DFT results

| Formula | Space group | Method | Energy of mixing from HfGeO4 and ZrGeO4 in the I41/a structure [meV/atom] |
|---|---|---|---|
| ZrHfGe₂O₈ | #82 | DFT (PBEsol) | 0.109 |